First-principles data

## the aqueous equilibrium [Al(H2O)6]³⁺ + C2H6O7P2²⁻ ⇌ [Al(C2H6O7P2)(H2O)5]⁺ + H2O, ligand, in any protonation state: 1-hydroxyethane-1,1-diphosphonate
r2SCAN-D4/SMD//B3LYP-D4 with 12 explicit outer waters results
remark: the same calculation in ωB97M-V/SMD missed its lab check; the method's mean absolute error on like measurements is 1.9 log units
log10 of the binding constant at 25 °C: 7.9